{"formula": "triclinic TiHfGe2O8", "sg": "P-1", "xc": "DFT (PBEsol)", "E_form [eV/atom]": -2.5}
{"formula": "rhombohedral SnGe(0001) surface", "sg": "R-3m", "case": "21.5 Å thick hydrogen-passivated film", "xc": "PET-OMat-S (machine-learned potential)", "E_surf with the bulk solid and H2 molecules as reference states [J m-2]": 0.357}